{"compound": "tetragonal intermetallic Ag₆Cu", "space_group": "I4/mmm", "system": "neutral Cu-on-Ag antisite (site 2 of 3), calculated in a cell of 35 atoms", "method": "r2SCAN+D3(BJ)", "density of states within about 0.4 eV of the Fermi energy [states/eV per atom]": 0.260}
{"compound": "orthorhombic tantalum vanadium silicide (TaV₂Si₆)", "space_group": "C222", "system": "neutral vanadium vacancy, calculated in a cell of 36 atoms", "method": "DFT (r2SCAN)", "density of states within about 0.4 eV of the Fermi energy [states/eV per atom]": 0.357}
{"compound": "orthorhombic intermetallic YIrZn", "space_group": "Cmcm", "method": "DFT-PBEsol", "density of states within about 0.4 eV of the Fermi energy [states/eV per atom]": 0.488}
{"compound": "orthorhombic Ti₂SiGe₃", "space_group": "C222", "method": "hybrid DFT (HSE06)", "density of states within about 0.4 eV of the Fermi energy [states/eV per atom]": 0.289}
{"compound": "tetragonal intermetallic Ta₅NbRh₂", "space_group": "P4̄m2", "system": "neutral Ta vacancy (site 2 of 2), calculated in a cell of 32 atoms", "method": "HSE12s", "density of states within about 0.4 eV of the Fermi energy [states/eV per atom]": 0.556}
{"compound": "hexagonal intermetallic CaPd₄Ga₆", "space_group": "P6̄m2", "system": "Al atom occupying a Ga lattice site (11-fold site), 16.7% Al doping", "method": "MS1", "density of states within about 0.4 eV of the Fermi energy [states/eV per atom]": 0.350}
{"compound": "hexagonal uranium rhenium boride (UReB₃)", "space_group": "P6₃/mmc", "system": "Sr atom occupying a U lattice site, 1 out of 6", "method": "DFT-PBEsol", "density of states within about 0.4 eV of the Fermi energy [states/eV per atom]": 0.522}
{"compound": "beta-MoGe₂", "space_group": "I4/mmm", "system": "Cd atom occupying a Ge lattice site, 25% Cd doping", "method": "hybrid DFT (HSE06)", "density of states within about 0.4 eV of the Fermi energy [states/eV per atom]": 0.441}
{"compound": "monoclinic WReS₂Te₂", "space_group": "Cm", "method": "HSE12s", "density of states within about 0.4 eV of the Fermi energy [states/eV per atom]": 0.132}
{"compound": "tetragonal barium zinc indium germanide (Ba₂Zn₄InGe₃)", "space_group": "P4̄m2", "method": "r2SCAN+D3(BJ)-ATM+SOC", "density of states within about 0.4 eV of the Fermi energy [states/eV per atom]": 0.264}
{"compound": "cubic magnesium rhodium arsenide (Mg₄Rh₇As₆)", "space_group": "Im3̄m", "system": "Cu atom occupying a Mg lattice site, 1 out of 8", "method": "hybrid DFT (HSE06)", "density of states within about 0.4 eV of the Fermi energy [states/eV per atom]": 0.252}
{"compound": "L12 Ni₃Ge", "system": "Zn atom occupying a Ge lattice site, 1 out of 8", "method": "DFT-PBEsol", "density of states within about 0.4 eV of the Fermi energy [states/eV per atom]": 0.846}
{"compound": "triclinic intermetallic LaRhZn₁₁", "space_group": "P1̄", "system": "neutral H in an interstitial position, calculated in a cell of 26 atoms", "method": "DFT (r2SCAN)", "density of states within about 0.4 eV of the Fermi energy [states/eV per atom]": 0.319}
{"compound": "triclinic intermetallic Nb₂Ru₃Ni₃Al₄", "space_group": "P1", "method": "r2SCAN+rVV10", "density of states within about 0.4 eV of the Fermi energy [states/eV per atom]": 0.507}
{"compound": "rhombohedral SnGe₅Si₈", "space_group": "R3m", "system": "neutral Ge-on-Si antisite (site 1 of 8), calculated in a cell of 42 atoms", "method": "DFT (r2SCAN)", "density of states within about 0.4 eV of the Fermi energy [states/eV per atom]": 0.076}
{"compound": "TiPd4Au3", "space_group": "C2/m", "system": "In substituting for Au (next to 4 Au and 8 Pd), 1 in 12", "method": "DFT-PBEsol", "density of states within about 0.4 eV of the Fermi energy [states/eV per atom]": 0.522}
{"compound": "tetragonal palladium indium antimonide (Pd₁₄InSb)", "space_group": "P4/mmm", "system": "neutral Pd vacancy (site 2 of 5), calculated in a cell of 32 atoms", "method": "hybrid DFT (HSE06)", "density of states within about 0.4 eV of the Fermi energy [states/eV per atom]": 0.726}
{"compound": "monoclinic W₃MoGe₂Si₆", "space_group": "Pm", "system": "neutral Si vacancy (next to 1 Mo, 5 Si and 4 W), calculated in a cell of 24 atoms", "method": "rev-vdW-DF2", "density of states within about 0.4 eV of the Fermi energy [states/eV per atom]": 0.371}
{"compound": "orthorhombic manganese boride (MnB)", "space_group": "Cmcm", "method": "hybrid DFT (HSE06)", "density of states within about 0.4 eV of the Fermi energy [states/eV per atom]": 0.264, "electron spin polarization in an energy window around EF [%]": -22.44, "maximum local spin moment [Bohr magnetons]": 3.174}
{"compound": "trigonal strontium yttrium platinum phosphide (SrYPt₂P₂)", "space_group": "P3̄m1", "system": "neutral Y vacancy, calculated in a cell of 24 atoms", "method": "hybrid DFT (HSE06)", "density of states within about 0.4 eV of the Fermi energy [states/eV per atom]": 0.414}
{"compound": "tetragonal intermetallic V₅Ga₃", "space_group": "I4̄m2", "system": "neutral H in an interstitial position, calculated in a cell of 32 atoms", "method": "DFT (r2SCAN)", "density of states within about 0.4 eV of the Fermi energy [states/eV per atom]": 0.644}
{"compound": "trigonal Pd₂SbTe₃", "space_group": "P3̄", "system": "Nb atom occupying a Sb lattice site, 1 out of 6", "method": "LAK", "density of states within about 0.4 eV of the Fermi energy [states/eV per atom]": 0.483}
{"compound": "orthorhombic titanium chromium nitride (Ti₃CrN₄)", "space_group": "Pmmm", "method": "DFT-PBEsol", "density of states within about 0.4 eV of the Fermi energy [states/eV per atom]": 0.463, "electron spin polarization in an energy window around EF [%]": 6.84, "maximum local spin moment [Bohr magnetons]": 1.875}
{"compound": "Ge7C", "space_group": "Pm", "system": "P substituting for Ge (site 3 of 7), 1 in 28", "method": "DFT (LDA)", "density of states within about 0.4 eV of the Fermi energy [states/eV per atom]": 0.150}